Computed values

crystal & symmetry & functional & valence of the f ion in the Hubbard-I limit & energy to transfer an electron from the valence band to the f shell (Hubbard-I) [eV] \\
\hline
NpAl$_{2}$ & Fd$\bar{3}$m, no. 227 & the Hubbard-I limit (on PBEsol, with multiplets scaled as the lanthanides' are) & 3 & 3.3 \\